When Bi diffusion by exchange with a vacancy in WC [P-6m2, no. 187] (replacing tungsten, with a tungsten-site vacancy as its partner) is calculated with r²SCAN (remark: not checked against measurements; activation energies built on it missed their lab check), the migration barrier (within the (001) plane) is 4.62 eV, the upper bound on the migration barrier (in all three dimensions) is 4.82 eV and the top of the highest hop in which the guest moves (above the lowest guest-vacancy pair) is 1.35 eV.

We ran r²SCAN on Ge diffusion by exchange with a vacancy in RhAl [Pm-3m, no. 221] (replacing aluminum, with an aluminum-site vacancy as its partner) (remark: not checked against measurements; an upper bound; activation energies built on it missed their lab check) and found that its migration barrier (in all three dimensions) is 2.33 eV and its top of the highest hop in which the guest moves (above the lowest guest-vacancy pair) is 1.73 eV.